clean (110) surface of tungsten, tris(dimethylamino)(methyl)silane adsorbed, 1.13 nm² cell by transition-state theory on rev-vdW-DF2//r2SCAN+rVV10 (remark: this method missed its lab check on desorption) => Arrhenius activation energy of molecular desorption (250 °C) 1.53 eV, log10 of the rate constant of molecular desorption in s⁻¹ (150 °C) 3.6, log10 of the rate constant of molecular desorption in s⁻¹ (250 °C) 7.1, log10 of the rate constant of molecular desorption in s⁻¹ (350 °C) 9.4, log10 of the rate constant of molecular desorption in s⁻¹ (450 °C) 11.1
zinc-blende SiGe in F-43m, interstitial F, an ordered alloy, charge -1, C3v symmetry, local vibrational mode: the highest of 3, mainly a stretch of Si-F, in a phonon gap by DFT (r2SCAN) (remark: the cell may be too small; may depend on the cell's size and k-points) => share of the mode's kinetic energy (on the defect's F) 0.31, share of the mode's kinetic energy (on a Si 1.85 Å from the defect's F) 0.28, angle of the motion from a ⟨111⟩ direction (for the defect's F) 0 degrees